According to dielectric-dependent range-separated hybrid r²SCAN, Os on Mo's site in free-standing monolayer 2H-MoS2 has an upper end of the range of stable charges of 2 e and a q_min (stable charge states) of -1 e.
At the r²SCAN with HSE06 band edges level, Ni(i) in wurtzite ZnO (P6_3mc, No. 186) (remark: a lower state may be missing; a further charge may be stable) shows a q_max (stable charge states) of 2 e and a q_min (lowest stable charge state) of 0.00 e.
At the DD-RSH-CAM level, O(i) in 2H-MoSe2 (remark: a lower state may be missing; a charge may not be stable; this method missed its lab check) shows a q_max (stable charge states) of 0.00 e and a q_min (lowest stable charge state) of -1 e.
At the DD-RSH-CAM level, B(i) in zinc blende CdS (remark: a lower state may be missing; this method missed its lab check) shows a q_max (stable charge states) of 3 e and a q_min (lowest stable charge state) of 0.00 e.
At the DD-RSH-CAM level, Bi on Zr's site in monoclinic ZrO2 (P21/c) (remark: this method missed its lab check) shows a q_max (stable charge states) of 1 e and a q_min (lowest stable charge state) of -1 e.
According to DFT-HSE06, K(Ge) in tetragonal GeSi3 (P-4m2, No. 115) (atomically ordered alloy) (remark: this method missed its lab check) has a q_max (stable charge states) of 1 e and a q_min (lowest stable charge state) of -1 e.
At the DD-RSH-CAM level, F(i) in rutile SnO2 (P4_2/mnm, No. 136) (remark: a lower state may be missing; the guest may have taken a host atom's site; a further charge may be stable; this method missed its lab check) shows a q_max (stable charge states) of 1 e.
According to DFT-HSE06, interstitial Cl in diamond-cubic Ge (Fd-3m) (remark: a lower state may be missing; this method missed its lab check) has a q_max (stable charge states) of 1 e and a q_min (lowest stable charge state) of 0.00 e.
According to DD-RSH-CAM, interstitial As in zinc-blende ZnSe (F-43m) (remark: a lower state may be missing; the guest may have taken a host atom's site; a further charge may be stable; this method missed its lab check) has a q_max (stable charge states) of 3 e.
According to DD-RSH-CAM, B(Si) in diamond cubic Si (remark: this method missed its lab check) has a q_max (stable charge states) of 0.00 e and a q_min (lowest stable charge state) of -1 e.
According to DD-RSH-CAM, Mo(i) in zinc blende SiC (remark: a lower state may be missing; a further charge may be stable; a charge may not be stable; this method missed its lab check) has a q_max (stable charge states) of 4 e.
At the DFT-HSE06 level, W on Cd's site in wurtzite CdSe (P63mc) (remark: a further charge may be stable) shows a q_max (stable charge states) of 2 e and a q_min (lowest stable charge state) of 0.00 e.